amorphous InGaZnO4 of low density (4.75 g/cm³), O atom (bonded to 2 In and 1 Ga; 3.26 Å from the defect) at an O vacancy (charge +2; the missing O was bonded to 3 In and 1 Ga; nearest metals In at 2.4 Å, In at 2.6 Å, Ga at 2.7 Å, In at 3.0 Å and Zn at 3.6 Å) | DFT-r2SCAN (remark: not checked against measurements; a learned potential made the glass; the structure isn't a minimum in HSE06; includes a lasting rearrangement of the glass; without the cell's charged background, about 0.2 eV higher per unit of positive charge; with the core hole its sign may differ) | initial-state O 1s core-level binding energy shift relative to the O average in the defect-free film 0.25 eV | initial-state chemical shift of the O 1s XPS binding energy from the same atom's defect-free value 0.60 eV